Computed values

Crystal	Symmetry	System	Theory	Remark	Change in the work of rigid separation from the pure host value, per phosphorus atom [eV]	σ_max of the rigid traction–separation curve (estimated at the r²SCAN peak position) [GPa]	Relative change in peak traction compared with the pure crystal, estimated at the r2SCAN peak opening [%]
MoSi2	I4/mmm	cleavage through a sheet of P on Si sites in the (001) plane, C11b structure, 2.44 P per nm² or 1 per 4 primitive cells of the plane, neutral cell, cut between atomic planes 1.33 Å apart, with Si outermost on both sides	RPBE on rescaled r²SCAN geometries	not checked against measurements	-1.02	30.8	-4.2